Q: What does r²SCAN+rVV10 give for the reaction benzotriazole → C6H4N3* + H* (by N-H scission, opening one of the surface's Si-O bonds) on amorphous SiO2 with a methylated surface, used as a model of SiOCH, having 2.8 Si-CH3 and 1.4 OH per square nanometer (slab cell with a surface area of 1.45 nm²) (remark: one patch of a glass that a learned potential made; the slab may have a lower form)?
A: The d_TS(H–O) of the bond formed in the reaction is 1.16 Å, the d_TS(N–Si) of the bond formed in the reaction is 1.93 Å, the N–H separation at the saddle point for the bond that breaks is 1.30 Å, the O–Si separation at the saddle point for the bond that breaks is 1.99 Å and the lower bound on the magnitude of the imaginary vibrational frequency at the transition state is 524 cm-1.

Q: What does r²SCAN+rVV10 give for the reaction C4H12NOSi* + H* → C4H13NOSi at a full inhibitor layer of bis(dimethylamino)dimethylsilane (bound by SiMe2(NMe2)2 + H* → SiC4H12N* + C2H7N; 1.8 per nm²) on OH-terminated amorphous Al2O3 (7.2 OH nm⁻²) (slab cell with a surface area of 1.11 nm²) (remark: one patch of a glass that a learned potential made; the slab has a lower form)?
A: The d_TS(H–O) of the bond formed in the reaction is 1.15 Å, the O–H separation at the saddle point for the bond that breaks is 1.28 Å, the O–Al separation at the saddle point for the bond that breaks is 1.99 Å, the lower bound on the magnitude of the imaginary vibrational frequency at the transition state is 668 cm-1 and the ΔZPE‡ is -0.12 eV.